Calculated properties

At the r²SCAN+rVV10 level, a substitutional Cr impurity at the Mn site (site 1 of 2) in MgMn4O6 [P-1] (1 in 12) shows a net spin moment of the cell of 3 μB and a largest spin moment on one atom of 3.803 μB.